According to PBEsol + Boltzmann transport, fcc Cu(100) with an O coverage of 10.8 atoms/nm², randomly deposited and annealed (mean over 2 configurations, 102 Å² surface unit cell) (remark: the same calculation in r2SCAN missed its lab check; some of the deposited atoms didn't stay) has a 1 − p, with p the Fuchs specularity parameter (0 for specular reflection) of 0.510 and an excess resistivity × film thickness per surface, thick-film limit of 5.85 μΩ cm nm.

At the r²SCAN-D4/SMD//B3LYP-D4 level, Si–N bond scission by aqueous HF/H3PO4 in the SiN_x model cluster Si(NHSiH3)2(OH)-NHSiH3 (3 extra explicit H2O, [preassociated etchant] = 1 M, associative alternative to the lowest-energy path found) (remark: this method missed its lab check; ωB97M-V's Si-N barriers are far below those from measured etch rates) shows a maximum Gibbs energy rise from the reactants or any minimum to a later transition state at 25 °C of 40.0 kJ/mol.

According to scalar-relativistic PBE0, the S + Ta system (two neutral atoms in free space) (lowest state found, head-on (180° c.m. scattering), c.m. energies) (remark: not checked against measurements) has an internuclear separation at closest approach for E = 1000 eV of 0.577 Å and an internuclear separation at closest approach for E = 3000 eV of 0.4082 Å.

At the ωB97X-D3(BJ) level, the insertion reaction Ti(CH3)Cl3 + SiH2 → Ti(SiH2Cl)(CH3)Cl2 in the gas phase shows a Ti–Cl bond distance (reacting bond, first reactant) of 2.17 Å, a Mayer bond order (MBO) of the reactive Ti–Cl bond in the first reactant of 1.15 and a q_Hirshfeld(Ti) in the first reactant of 0.45 e.

At the harmonic transition-state theory on r²SCAN+rVV10//rev-vdW-DF2 level, the reaction Ni(CO)2* → Ni(CO)* + CO* on Ni/Si-terminated NiSi(010) (axes b < a < c) (remark: the same calculation in rev-vdW-DF2 missed its lab check on barriers) shows a log10(k_f/s⁻¹) at 200 °C of 12.5, a log10(k_f/s⁻¹) at 300 °C of 12.5, a log10(k_f/s⁻¹) at 400 °C of 12.5 and a log10 of the reverse rate constant in s⁻¹ at 300 °C, per site at unit coverages of 9.4.

According to HSE06, In-deficient site (V_In) with 2 H added, close to the a-HfO2/a-In3GaZn2O8 interface (distance from interface 1 into the amorphous In3GaZn2O8: 3.2 Å) (remark: one site in one model; shallow levels aren't counted; the passivant doesn't stay bonded at the defect; includes a wider rearrangement of the stack) has a thermodynamically stable charge state with E_F at the valence band maximum of amorphous In3GaZn2O8 of 3 e and a stable charge q with the Fermi energy at the amorphous In3GaZn2O8 conduction-band edge of -1 e.

At the PBE0-D3(BJ)//ωB97X-D3(BJ) level, dissociative electron attachment to gas-phase Si(CF3)Cl yielding Si(CF3)⁻ + Cl (remark: not checked against measurements) shows a thermochemical reaction threshold ΔE(0 K) of 2.49 eV.

At the r2SCAN level, GaAs (F-43m) at a substitutional Te doping level of 3.4×10²⁰ cm⁻³ (As-site dopant fraction x = 1.56%) (periodic dopants in charge state q = 0, undoped lattice parameters from r2SCAN) (remark: the same calculation in HSE06 missed its lab check) shows a spin-orbit correction to the optical effective mass m*_opt in a rigid-band model of the pristine host at equal electron density of 1 %.

At the DLPNO-CCSD(T)/CBS//B3LYP-D4 plus ωB97M-V/SMD solvation level, Si–N bond cleavage by HF at Si(NH2)2-NH in the Si(NH2)2NH(SiH2NH) ring (silicon nitride cluster model) in aqueous solution (3 additional explicit water molecules, 1 M etchant, associative mechanism) (remark: this method missed its lab check) shows a Gibbs free energy of the product complex relative to the separated reactants at 25 °C of -143.8 kJ/mol.

At the LAK on r²SCAN geometries level, a Ga atom (bonded to 4 O; 3.80 Å from the defect) at an O vacancy (charge +2; the missing O was bonded to 2 Ga and 1 Zn; nearest metals Ga at 1.6 Å, Zn at 1.9 Å, Zn at 2.5 Å, Ga at 2.8 Å and Zn at 3.1 Å) in amorphous InGaZnO4 (remark: such values missed their lab check; a learned potential made the glass; includes a lasting rearrangement of the glass) shows a ⁷¹Ga C_Q of 14.7 MHz.

According to PBEsol with a finer k-mesh on r²SCAN+rVV10 geometries, a zero-bias junction of w-Al0.67Sc0.33N(0001) with Ti-terminated TiN(111) on both sides (6-cation-plane alloy slab with ordered zigzag chains of the minor cation, TiN in the NaCl structure epitaxially strained to the slab, atomically abrupt contacts, no domain walls) (remark: the same calculation in HSE06 missed its lab check; the electrode is strained by up to 5.6%; the film is so thin that its interfaces distort its middle; a band edge may be pinned at the Fermi level) has an electron Schottky barrier height with polarization pointing away from the interface of 0.22 eV, an electron barrier height for polarization directed toward the interface of 1.51 eV, a hole injection barrier at the electrode from which the polarization points away of 2.55 eV and a hole Schottky barrier height with polarization pointing toward the interface of 1.26 eV.

According to HSE06 on r²SCAN geometries, an O atom (bonded to 1 In and 2 Ga; to 1 In, 2 Ga and 1 Zn without the defect; 2.64 Å from the defect) at interstitial H (charge -1; as H on metal; nearest metals Ga at 1.7 Å, Zn at 1.7 Å, In at 3.0 Å, Ga at 3.0 Å and In at 3.2 Å) in amorphous mixed oxide of indium, gallium and zinc in the atomic proportions 2:2:1 (remark: such values missed their lab check; a learned potential made the glass; usually not the lowest form at this charge; includes a lasting rearrangement of the glass) has a ¹⁷O NMR quadrupolar coupling parameter C_Q of 5.09 MHz.

At the B2GP-PLYP-D3(BJ)//ωB97X-D3(BJ) level, the gas-phase dissociative electron attachment e⁻ + tBuCOOH → CH3C(CH2)(CH3)C(O)OH + H⁻ (parent molecule: pivalic acid) (remark: not checked against measurements) shows a thermochemical reaction threshold ΔE(0 K) of 3.75 eV.

According to RPBE//rev-vdW-DF2, N2H4* → 2 NH2* on O-precovered Ru(0001) (11.8 O/nm²) (in-plane cell area 1.02 nm²) (remark: the layer rearranges into a higher form than its reference, and a lower one may exist) has an activation barrier relative to the adsorbed reactant of 1.22 eV, a reverse reaction barrier with respect to separately adsorbed products of 1.74 eV and a ΔE_a,app (covered − clean), with gas-phase reference states of 1.12 eV.

According to BEEF-vdW on rescaled rev-vdW-DF2 geometries, F in place of one Ir atom 2.3 Å below the Al/Ir-terminated IrAl(110) surface (F relaxes off the site) (remark: the same calculation in rev-vdW-DF2 missed its lab check on pure metals) has an E_f(F_Ir) vs. HF(g) − 0.5 H2(g) and solid Ir of 2.36 eV and a seg. energy (ref. like site at depth 4.4 Å, negative favors this site) of -0.53 eV.

At the r²SCAN+rVV10 level, a rearranged form of bare monoclinic HfO2(001), after replacing 2.8 O per nm² by 2 Cl each (1.05 nm² cell) (remark: a rebuilt layer, which a real surface needn't reach) shows a back bonds broken per computational cell of 4.

According to RPBE, C49 titanium disilicide (space group Cmcm) (remark: not checked against measurements) has a product of bulk resistivity and electron mean free path for current along a, with constant mean free path of 19.8 ×10⁻¹⁶ Ω m², a resistivity–mean free path product for transport along b, constant-λ approximation of 41.7 ×10⁻¹⁶ Ω m², a ρλ along the c axis at constant λ of 19.1 ×10⁻¹⁶ Ω m² and a directionally averaged resistivity–mean free path product, constant-λ approximation of 23.6 ×10⁻¹⁶ Ω m².

At the r²SCAN+rVV10 level, the band of the bend of OH bonded to Si (mixed with the motion of the slab's own bonds; one mode per cell) at the reacting site before the step O-MoCl4* + H2O → O-MoCl3(OH)* + HCl (earlier: MoCl5 binds at O-H and loses Cl as HCl) on hydroxylated α-cristobalite SiO2(101) (single silanols, 4.9 OH/nm²) (in-plane cell area of 1.6 nm²) (remark: such values missed their lab check in r2SCAN+rVV10) shows an ω_harm of 986 cm-1.

According to scalar-relativistic ωB97M-V, the C + Pd system (two neutral atoms in free space) (lowest-energy electronic solution found, vs. two non-interacting atoms) (remark: not checked against measurements) has an interatomic potential energy U(r) at r = 0.15 Å of 9088.6 eV, an interatomic potential energy U(r) at r = 0.2 Å of 5361.1 eV, an interatomic potential energy U(r) at r = 0.25 Å of 3378.8 eV, an interatomic potential energy U(r) at r = 0.3 Å of 2211.2 eV, an interatomic potential energy U(r) at r = 0.35 Å of 1502.3 eV and an interatomic potential energy U(r) at r = 0.4 Å of 1059.0 eV.

According to optB88-vdW//r²SCAN+rVV10, the reaction InMe3 → InMe2* + Me* (InMe3 = trimethylindium) at a full inhibitor layer of aniline (bound by aniline → C6H6N* + ½ H2; 2.6 per nm²) on bare molybdenum(110) (A = 1.54 nm² per cell) (remark: not checked against measurements) has a ΔE_r for forming the adsorbed products from the non-interacting reactants of 1.12 eV.

At the HSE06 level, As on C's site next to a vacancy of C in C (space group Fd-3m) (charge +1, spin 1, about D3d symmetry, nucleus: C with 3 C at 1.51 to 1.54 Å and 1 As at 2.02 Å, with the most spin, mean of 6 alike) shows a ¹³C hyperfine A-tensor eigenvalue closest to zero of 17.9 MHz, a middle principal component of the carbon-13 HFC tensor (ordered by magnitude) of 18.1 MHz, a ¹³C hyperfine tensor eigenvalue with the largest absolute value of 53.3 MHz and a core-polarization contribution to the ¹³C isotropic hyperfine coupling constant of -13.6 MHz.

At the HSE06 on r²SCAN geometries level, an O atom (bonded to 1 In, 1 Ga and 1 Zn at 1.81 to 2.09 Å) in amorphous mixed oxide of indium, gallium and zinc in the atomic proportions 3:1:2 (pristine, quenched model 6) (remark: such values missed their lab check; a learned potential made the glass) shows a ¹⁷O NMR quadrupolar coupling parameter C_Q of 5.06 MHz.

According to HSE06, V_O near the a-Al2O3/a-InGa3Zn2O8 interface (distance to interface 1 = 2.6 Å, in a-InGa3Zn2O8, nearest neighbors 1 × Ga, 2 × Zn) (remark: one site in one model; this method missed its lab check) has a 69Ga isotropic hyperfine interaction at the main spin-bearing atom, charge state +1 of 3001.1 MHz.

According to rev-vdW-DF2, Rh(CH2CHCH2)3 on CH2CHCH2-precovered Rh(111) (1.9 CH2CHCH2/nm²) (in-plane cell area 1.57 nm²) has a total net Bader charge summed over the adsorbate atoms of 0.01 e, a ΔΦ (after minus before adsorption) of -0.58 eV and a largest harmonic frequency of the adsorbed species of 3122 cm-1.

At the r2SCAN level, AlB2-type tantalum diboride (at the r2SCAN equilibrium geometry) shows a ballistic conductance per unit area across the (0001) plane of 1.32 ×10¹⁵ S/m², a ballistic conductance per unit area across the (10-10) plane of 1.29 ×10¹⁵ S/m², a ballistic conductance per unit area across the (11-20) plane of 1.30 ×10¹⁵ S/m² and a ballistic conductance per unit area across the (10-11) plane of 1.30 ×10¹⁵ S/m².

According to r²SCAN+rVV10, Mg/Ti co-substituted wurtzite GaN with cation-site fractions of 16.7% Mg and 16.7% Ti (cell and ions relaxed to zero stress, single Ga32Mg8Ti8N48 SQS cell) (remark: this method missed its lab check) has an in-plane optical dielectric constant (perpendicular to c) of 5.79 and an electronic contribution-only relative permittivity ε_∞,33, 3 ∥ c of 6.02.

According to LAK on r²SCAN geometries, a Ga atom (bonded to 5 O; 3.67 Å from the defect) at an O vacancy (charge 0; the missing O was bonded to 1 In and 2 Ga; nearest metals Ga at 1.3 Å, Ga at 1.7 Å, In at 2.5 Å, Ga at 3.1 Å and Ga at 3.4 Å) in amorphous mixed oxide of indium, gallium and zinc in the atomic proportions 1:4:1 (remark: such values missed their lab check; a learned potential made the glass) has a ⁷¹Ga C_Q of -17.6 MHz.

According to r²SCAN+rVV10, a free-standing (112) slab of tetragonal (P42/nmc) Hf0.5Zr0.5O2 with 8 cation layers (indices in the a, b, c = 3.6, 3.6, 5.2 Å setting, Hf/Zr alternating plane by plane, after adsorption of 3 NH3 per side per 37 Å² cell) (remark: not checked against measurements; it may have no barrier to the lower form; only metastable) has a Δd_1,2/d_bulk (cation layers counted from the surface, average of both surfaces) of -15.2 %, a Δd_2,3/d_bulk (cation layers counted from the surface, average of both surfaces) of 9.0 %, a Δd_3,4/d_bulk (cation layers counted from the surface, average of both surfaces) of -2.9 % and a Δd_4,5/d_bulk (cation layers counted from the surface, average of both surfaces) of 2.1 %.

At the r2SCAN level, an O atom (bonded to 3 Zn; 2.72 Å from the defect) at an O vacancy (charge +2; the missing O was bonded to 1 In, 1 Ga and 1 Zn; nearest metals Ga at 2.3 Å, Zn at 2.4 Å, In at 2.5 Å, Ga at 2.7 Å and Zn at 3.2 Å) in amorphous In-Ga-Zn oxide (In:Ga:Zn = 1:3:6) (remark: such values missed their lab check; a learned potential made the glass) shows a ¹⁷O NMR quadrupolar coupling parameter C_Q of 4.53 MHz and an asymmetry parameter η of the electric field gradient tensor of 0.43.

According to ωB97X-D3(BJ), the transition state for gas-phase ligand exchange between Rh(CH2CHCH2)3 and BCl3 to give Rh(CH2CHCH2)2Cl and BCl2CH2CHCH2 (step 1 of 2 on the singlet surface) has an abs(ν_imag) of 158 cm-1 and a Σq_Hirshfeld (atoms of reactant 1) of 0.57 e.

At the r2SCAN level, an O atom (bonded to 1 In and 4 Zn; 2.87 Å from the defect) at interstitial H (charge +1; as a hydroxyl; nearest metals Zn at 2.4 Å, Zn at 2.4 Å, Zn at 2.4 Å, Zn at 2.5 Å and Zn at 2.5 Å) in a-InZnO (In:Zn = 1:5) (remark: such values missed their lab check; a learned potential made the glass) shows a ¹⁷O NMR quadrupolar coupling parameter C_Q of -2.14 MHz and an asymmetry parameter η of the electric field gradient tensor of 0.70.

At the HSE06 level, interstitial Ta in InAl7N8 (space group Cm) (an ordered alloy) (remark: a lower state may be missing; spin-orbit coupling matters here, and is left out; less sure for a partly filled d or f shell; the host's gap may be too narrow; this method missed its lab check) shows a charge-state transition level (+3/+4) referenced to the VBM of 1.72 eV, a charge-state transition level (+3/+4) under the CBM of 2.83 eV, a charge-state transition level (+2/+3) referenced to the VBM of 2.60 eV and a charge-state transition level (+2/+3) under the CBM of 1.95 eV.